Simulation summary

[DFT (PBEsol)] CrRuIrGa (F-43m) (remark: not the ground state): bulk elastic modulus = 260 GPa
[PET-OMAD-S (machine-learned potential)] rhombohedral Ca3N3Si (R-3): bulk elastic modulus = 97 GPa